DFT results

WMoCuAl9 (P312), Sn substituting for Al (site 4 of 4), 1 in 27; r2SCAN meta-GGA; substitution energy: 1.05 eV
Au1 Pt1 (10$\bar{1}$0) surface (P6$_{3}$/mmc, No. 194), 9.7 Å thick film; DFT (PBEsol) (remark: doubtful); density of states within about 0.4 eV of the Fermi level: 0.724 states/eV per atom
Bi2 Cs2 Cu1 K3 (R3m, No. 160); BEEF-vdW; formation energy: -0.33 eV/atom
Zr2Ta3C5 (I4/mmm); r2SCAN meta-GGA; lattice constant a: 3.227 Å; lattice constant c: 22.77 Å